Simulation summary

1. underdense amorphous InGaZnO4 of density 4.75 g/cm³, H atom (neighbours Zn at 1.53 Å (which has 2 O); nearest O at 3.10 and 3.13 Å) at an O vacancy holding one H (charge -1; as H on metal; the missing O was bonded to 2 In and 1 Zn; nearest metals In at 1.4 Å, In at 2.4 Å, Zn at 2.6 Å, Ga at 3.1 Å and In at 3.7 Å): HSE06 on r2SCAN geometries (remark: such values missed their lab check, which had only other elements; a learned potential made the glass; metals trap two of the electrons, and in HSE06 such forms are almost never as stable as charge +1) ²H quadrupole coupling constant C_Q 0.074 MHz, quadrupolar asymmetry 0.03
2. a-In–Ga–Zn–O with cation ratio In:Ga:Zn = 1:4:1, H atom (neighbours Ga at 1.56 Å (which has 3 O); nearest O at 2.83 and 2.87 Å) at an O vacancy holding one H (charge +1; as H on metal; the missing O was bonded to 3 Ga; nearest metals Ga at 1.8 Å, Ga at 2.3 Å, Ga at 2.8 Å, Ga at 3.0 Å and Ga at 3.1 Å): HSE06 on r2SCAN geometries (remark: such values missed their lab check, which had only other elements; a learned potential made the glass) ²H quadrupole coupling constant C_Q 0.075 MHz, quadrupolar asymmetry 0.07
3. a-In–Ga–Zn–O with cation ratio In:Ga:Zn = 1:3:6, H atom (of a hydroxyl; nearest O at 0.999 and 1.67 Å; its O has Ga at 1.97 Å (which has 4 O), Zn at 2.09 Å (4 O), In at 2.52 Å (4 O)) at interstitial H (charge -1; as a hydroxyl; nearest metals Ga at 2.4 Å, Zn at 2.6 Å, In at 2.7 Å, In at 2.7 Å and Zn at 3.0 Å): HSE06 on r2SCAN geometries (remark: such values missed their lab check, which had only other elements; a learned potential made the glass; metals trap two of the electrons, and in HSE06 such forms are almost never as stable as charge +1) ²H quadrupole coupling constant C_Q 0.195 MHz, quadrupolar asymmetry 0.04
4. a-In–Ga–Zn–O with cation ratio In:Ga:Zn = 5:1:3, H atom (neighbours Zn at 1.66 Å (which has 4 O), Ga at 1.70 Å (4 O); nearest O at 2.38 and 2.48 Å) at interstitial H (charge -1; as H on metal; nearest metals Zn at 1.7 Å, Ga at 1.7 Å, Zn at 2.8 Å, Zn at 2.9 Å and Ga at 3.1 Å): LAK on r2SCAN geometries (remark: such values missed their lab check, which had only other elements; a learned potential made the glass; usually not the lowest form at this charge; includes a lasting rearrangement of the glass) ²H quadrupole coupling constant C_Q 0.074 MHz, quadrupolar asymmetry 0.33
5. amorphous oxide of In and Ga in the atomic ratio 2:1, H atom (neighbours In at 1.85 Å (which has 5 O); nearest O at 2.54 and 2.59 Å) at interstitial H (charge -1; as H on metal; nearest metals In at 1.9 Å, Ga at 2.4 Å, In at 2.6 Å, Ga at 2.9 Å and In at 3.0 Å): DFT-r2SCAN (remark: such values missed their lab check, which had only other elements; a learned potential made the glass; usually not the lowest form at this charge) ²H quadrupole coupling constant C_Q 0.043 MHz, quadrupolar asymmetry 0.15
6. amorphous Ga2O3, H atom (neighbours Ga at 1.65 Å (which has 4 O), Ga at 1.93 Å (4 O); nearest O at 2.42 and 2.64 Å) at an O vacancy holding one H (charge +1; as H on metal; the missing O was bonded to 3 Ga; nearest metals Ga at 1.8 Å, Ga at 2.0 Å, Ga at 2.9 Å, Ga at 3.0 Å and Ga at 3.4 Å): HSE06 on r2SCAN geometries (remark: such values missed their lab check, which had only other elements; a learned potential made the glass) ²H quadrupole coupling constant C_Q 0.051 MHz, quadrupolar asymmetry 0.58
7. amorphous In-Ga-Zn oxide (In:Ga:Zn = 4:1:1), H atom (neighbours In at 1.87 Å (which has 5 O), In at 2.23 Å (5 O), In at 2.25 Å (4 O); nearest O at 2.52 and 2.59 Å) at an O vacancy holding one H (charge -1; as H on metal; the missing O was bonded to 4 In; nearest metals In at 1.8 Å, In at 2.0 Å, In at 2.6 Å, In at 2.8 Å and In at 3.4 Å): DFT-r2SCAN (remark: such values missed their lab check, which had only other elements; a learned potential made the glass; it may ionize in a larger cell; metals trap two of the electrons, and in HSE06 such forms are almost never as stable as charge +1) ²H quadrupole coupling constant C_Q 0.029 MHz, quadrupolar asymmetry 0.53
8. a-In–Ga–Zn–O with cation ratio In:Ga:Zn = 1:3:2, H atom (neighbours In at 1.79 Å (which has 3 O), In at 1.79 Å (5 O); nearest O at 2.36 and 2.54 Å) at an O vacancy holding two H (charge 0; as two H on metals; the missing O was bonded to 2 In, 1 Ga and 1 Zn; nearest metals In at 1.6 Å, Ga at 1.8 Å, Zn at 2.7 Å, In at 3.3 Å and Ga at 3.8 Å): HSE06 on r2SCAN geometries (remark: such values missed their lab check, which had only other elements; a learned potential made the glass; the structure isn't a minimum in HSE06; includes a lasting rearrangement of the glass) ²H quadrupole coupling constant C_Q 0.083 MHz, quadrupolar asymmetry 0.34
9. amorphous In-Ga-Zn oxide (In:Ga:Zn = 2:1:1), H atom (of a hydroxyl; nearest O at 0.974 and 2.52 Å; its O has Ga at 1.93 Å (which has 4 O), Zn at 2.01 Å (5 O), In at 2.30 Å (6 O)) at interstitial H (charge -1; as a hydroxyl; nearest metals Ga at 2.3 Å, Zn at 2.5 Å, In at 2.7 Å, In at 2.8 Å and Zn at 2.8 Å): HSE06 on r2SCAN geometries (remark: such values missed their lab check, which had only other elements; a learned potential made the glass; it may ionize in a larger cell; metals trap two of the electrons, and in HSE06 such forms are almost never as stable as charge +1; includes a lasting rearrangement of the glass) ²H quadrupole coupling constant C_Q 0.278 MHz, quadrupolar asymmetry 0.04
10. amorphous In-Ga-Zn oxide (In:Ga:Zn = 2:2:1), H atom (of a hydroxyl; nearest O at 0.971 and 2.10 Å; its O has Ga at 2.01 Å (which has 5 O), In at 2.21 Å (7 O), In at 2.46 Å (6 O)) at interstitial H (charge -1; as a hydroxyl; nearest metals Ga at 2.7 Å, Zn at 2.7 Å, In at 2.9 Å, In at 2.9 Å and In at 3.1 Å): DFT-r2SCAN (remark: such values missed their lab check, which had only other elements; a learned potential made the glass; metals trap two of the electrons, and in HSE06 such forms are almost never as stable as charge +1) ²H quadrupole coupling constant C_Q 0.277 MHz, quadrupolar asymmetry 0.04
11. amorphous oxide of Ga and Zn in the atomic ratio 2:1, H atom (neighbours Ga at 1.57 Å (which has 3 O); nearest O at 2.65 and 2.75 Å) at an O vacancy holding two H (charge 0; as two H on metals; the missing O was bonded to 3 Ga; nearest metals Ga at 1.6 Å, Ga at 2.2 Å, Ga at 3.1 Å, Zn at 3.2 Å and Ga at 3.3 Å): DFT-r2SCAN (remark: such values missed their lab check, which had only other elements; a learned potential made the glass) ²H quadrupole coupling constant C_Q 0.071 MHz, quadrupolar asymmetry 0.08
12. amorphous oxide of In and Zn in the atomic ratio 1:3, H atom (neighbours Zn at 1.58 Å (which has 3 O), In at 1.99 Å (5 O), Zn at 2.23 Å (3 O); nearest O at 2.77 and 2.83 Å; H at 2.15 Å) at an O vacancy holding two H (charge 0; as two H on metals; the missing O was bonded to 1 In and 3 Zn; nearest metals Zn at 1.9 Å, Zn at 2.1 Å, Zn at 2.2 Å, In at 2.3 Å and Zn at 3.0 Å): LAK on r2SCAN geometries (remark: such values missed their lab check, which had only other elements; a learned potential made the glass) ²H quadrupole coupling constant C_Q 0.069 MHz, quadrupolar asymmetry 0.43
13. amorphous oxide of Ga and Zn in the atomic ratio 1:2, H atom (of a hydroxyl; nearest O at 0.970 and 2.52 Å; its O has Ga at 1.92 Å (which has 4 O), Zn at 2.08 Å (4 O), Zn at 2.22 Å (5 O)) at interstitial H (charge +1; as a hydroxyl; nearest metals Ga at 2.4 Å, Zn at 2.5 Å, Zn at 2.6 Å, Ga at 2.8 Å and Zn at 3.1 Å): HSE06 on r2SCAN geometries (remark: such values missed their lab check, which had only other elements; a learned potential made the glass) ²H quadrupole coupling constant C_Q 0.290 MHz, quadrupolar asymmetry 0.02
14. a-In–Ga–Zn–O with cation ratio In:Ga:Zn = 4:2:3, H atom (neighbours Zn at 1.57 Å (which has 3 O), In at 2.14 Å (5 O); nearest O at 2.51 and 2.57 Å) at interstitial H (charge -1; as H on metal; nearest metals Zn at 1.6 Å, In at 2.1 Å, In at 2.9 Å, In at 3.0 Å and In at 3.1 Å): DFT-r2SCAN (remark: such values missed their lab check, which had only other elements; a learned potential made the glass; usually not the lowest form at this charge) ²H quadrupole coupling constant C_Q 0.068 MHz, quadrupolar asymmetry 0.30
15. amorphous oxide of In and Ga in the atomic ratio 1:1, H atom (of a hydroxyl; nearest O at 1.001 and 1.61 Å; its O has Ga at 1.98 Å (which has 5 O), Ga at 2.04 Å (5 O), In at 2.44 Å (5 O)) at interstitial H (charge -1; as a hydroxyl; nearest metals Ga at 2.4 Å, Ga at 2.5 Å, Ga at 2.5 Å, Ga at 2.8 Å and In at 2.9 Å): HSE06 on r2SCAN geometries (remark: such values missed their lab check, which had only other elements; a learned potential made the glass; it may ionize in a larger cell; metals trap two of the electrons, and in HSE06 such forms are almost never as stable as charge +1; includes a lasting rearrangement of the glass) ²H quadrupole coupling constant C_Q 0.187 MHz, quadrupolar asymmetry 0.04
16. a-In–Ga–Zn–O with cation ratio In:Ga:Zn = 3:1:2, H atom (neighbours Zn at 1.68 Å (which has 3 O), In at 1.84 Å (4 O); nearest O at 2.64 and 2.68 Å) at an O vacancy holding one H (charge +1; as H on metal; the missing O was bonded to 3 In and 1 Zn; nearest metals Zn at 1.7 Å, In at 2.2 Å, In at 2.5 Å, In at 2.6 Å and In at 3.4 Å): LAK on r2SCAN geometries (remark: such values missed their lab check, which had only other elements; a learned potential made the glass; includes a lasting rearrangement of the glass) ²H quadrupole coupling constant C_Q 0.059 MHz, quadrupolar asymmetry 0.53
17. a-In–Ga–Zn–O with cation ratio In:Ga:Zn = 5:1:6, H atom (of a hydroxyl; nearest O at 0.990 and 1.61 Å; its O has Zn at 2.01 Å (which has 4 O), In at 2.17 Å (5 O), Zn at 2.32 Å (5 O)) at interstitial H (charge +1; as a hydroxyl; nearest metals Zn at 2.4 Å, Zn at 2.4 Å, In at 2.5 Å, Zn at 2.8 Å and In at 2.9 Å): LAK on r2SCAN geometries (remark: such values missed their lab check, which had only other elements; a learned potential made the glass) ²H quadrupole coupling constant C_Q 0.211 MHz, quadrupolar asymmetry 0.07
18. amorphous oxide of In and Ga in the atomic ratio 1:5, H atom (of a hydroxyl; nearest O at 0.982 and 1.78 Å; its O has Ga at 1.86 Å (which has 4 O), Ga at 1.96 Å (5 O)) at interstitial H (charge +1; as a hydroxyl; nearest metals Ga at 2.3 Å, Ga at 2.4 Å, Ga at 2.5 Å, Ga at 2.8 Å and Ga at 3.4 Å): DFT-r2SCAN (remark: such values missed their lab check, which had only other elements; a learned potential made the glass; includes a lasting rearrangement of the glass) ²H quadrupole coupling constant C_Q 0.237 MHz, quadrupolar asymmetry 0.16
19. a-In–Ga–Zn–O with cation ratio In:Ga:Zn = 3:1:1, H atom (neighbours Zn at 1.68 Å (which has 3 O), In at 1.83 Å (5 O); nearest O at 2.66 and 2.77 Å) at an O vacancy holding one H (charge -1; as H on metal; the missing O was bonded to 3 In; nearest metals In at 1.8 Å, In at 2.0 Å, In at 2.5 Å, Zn at 2.6 Å and In at 3.6 Å): LAK on r2SCAN geometries (remark: such values missed their lab check, which had only other elements; a learned potential made the glass; metals trap two of the electrons, and in HSE06 such forms are almost never as stable as charge +1) ²H quadrupole coupling constant C_Q 0.078 MHz, quadrupolar asymmetry 0.14
20. amorphous In-Ga-Zn oxide (In:Ga:Zn = 10:1:1), H atom (neighbours In at 1.93 Å (which has 4 O), In at 1.97 Å (4 O); nearest O at 2.88 and 2.90 Å) at an O vacancy holding two H (charge +2; as one H on metal and a hydroxyl; the missing O was bonded to 3 In and 1 Zn; nearest metals In at 1.9 Å, In at 2.3 Å, Zn at 2.6 Å, In at 2.8 Å and In at 3.4 Å): DFT-r2SCAN (remark: such values missed their lab check, which had only other elements; a learned potential made the glass) ²H quadrupole coupling constant C_Q 0.051 MHz, quadrupolar asymmetry 0.15
21. a-In–Ga–Zn–O with cation ratio In:Ga:Zn = 2:3:1, H atom (of a hydroxyl; nearest O at 0.990 and 1.62 Å; its O has Ga at 1.86 Å (which has 4 O), Ga at 2.18 Å (5 O)) at interstitial H (charge -1; as a hydroxyl; nearest metals Ga at 2.5 Å, Ga at 2.6 Å, Ga at 2.6 Å, In at 2.9 Å and In at 2.9 Å): DFT-r2SCAN (remark: such values missed their lab check, which had only other elements; a learned potential made the glass; it may ionize in a larger cell; metals trap two of the electrons, and in HSE06 such forms are almost never as stable as charge +1) ²H quadrupole coupling constant C_Q 0.212 MHz, quadrupolar asymmetry 0.05
22. amorphous oxide of In and Ga in the atomic ratio 3:1, H atom (neighbours In at 1.80 Å (which has 5 O), In at 1.92 Å (5 O); nearest O at 2.48 and 2.51 Å) at interstitial H (charge -1; as H on metal; nearest metals In at 1.8 Å, In at 1.9 Å, Ga at 2.8 Å, Ga at 3.2 Å and In at 3.5 Å): DFT-r2SCAN (remark: such values missed their lab check, which had only other elements; a learned potential made the glass; usually not the lowest form at this charge) ²H quadrupole coupling constant C_Q 0.064 MHz, quadrupolar asymmetry 0.24
23. amorphous oxide of In and Zn in the atomic ratio 1:5, H atom (of a hydroxyl; nearest O at 0.977 and 2.88 Å; its O has Zn at 2.01 Å (which has 4 O), Zn at 2.03 Å (4 O), Zn at 2.10 Å (4 O)) at interstitial H (charge -1; as a hydroxyl; nearest metals In at 2.3 Å, Zn at 2.4 Å, Zn at 2.5 Å, Zn at 2.5 Å and Zn at 2.6 Å): HSE06 on r2SCAN geometries (remark: such values missed their lab check, which had only other elements; a learned potential made the glass; metals trap two of the electrons, and in HSE06 such forms are almost never as stable as charge +1) ²H quadrupole coupling constant C_Q 0.264 MHz, quadrupolar asymmetry 0.04
24. amorphous-phase In2O3, H atom (neighbours In at 1.82 Å (which has 5 O), In at 2.03 Å (5 O); nearest O at 2.73 and 2.78 Å) at interstitial H (charge -1; as H on metal; nearest metals In at 1.8 Å, In at 2.0 Å, In at 3.1 Å, In at 3.4 Å and In at 3.4 Å): HSE06 on r2SCAN geometries (remark: such values missed their lab check, which had only other elements; a learned potential made the glass; usually not the lowest form at this charge; includes a lasting rearrangement of the glass) ²H quadrupole coupling constant C_Q 0.069 MHz, quadrupolar asymmetry 0.06
25. a-In–Ga–Zn–O with cation ratio In:Ga:Zn = 2:1:2, H atom (neighbours Zn at 1.72 Å (which has 3 O), Zn at 1.72 Å (3 O), In at 2.34 Å (5 O); nearest O at 2.64 and 2.67 Å) at an O vacancy holding one H (charge +1; as H on metal; the missing O was bonded to 2 In and 2 Zn; nearest metals Zn at 1.8 Å, Zn at 1.9 Å, In at 2.2 Å, In at 2.6 Å and Ga at 3.4 Å): LAK on r2SCAN geometries (remark: such values missed their lab check, which had only other elements; a learned potential made the glass) ²H quadrupole coupling constant C_Q -0.041 MHz, quadrupolar asymmetry 0.82
26. a-In–Ga–Zn–O with cation ratio In:Ga:Zn = 3:2:1, H atom (of a hydroxyl; nearest O at 0.975 and 1.85 Å; its O has Zn at 2.10 Å (which has 5 O), In at 2.30 Å (5 O), In at 2.47 Å (6 O), In at 2.58 Å (6 O)) at interstitial H (charge -1; as a hydroxyl; nearest metals Zn at 2.3 Å, Ga at 2.5 Å, In at 2.7 Å, In at 2.7 Å and In at 2.7 Å): DFT-r2SCAN (remark: such values missed their lab check, which had only other elements; a learned potential made the glass; it may ionize in a larger cell; metals trap two of the electrons, and in HSE06 such forms are almost never as stable as charge +1; includes a lasting rearrangement of the glass) ²H quadrupole coupling constant C_Q 0.258 MHz, quadrupolar asymmetry 0.05
27. amorphous oxide of In and Zn in the atomic ratio 1:1, H atom (neighbours Zn at 1.66 Å (which has 3 O), In at 1.88 Å (5 O); nearest O at 2.62 and 2.81 Å) at interstitial H (charge -1; as H on metal; nearest metals Zn at 1.7 Å, In at 1.9 Å, Zn at 2.5 Å, Zn at 3.2 Å and In at 3.3 Å): DFT-r2SCAN (remark: such values missed their lab check, which had only other elements; a learned potential made the glass; usually not the lowest form at this charge) ²H quadrupole coupling constant C_Q 0.065 MHz, quadrupolar asymmetry 0.22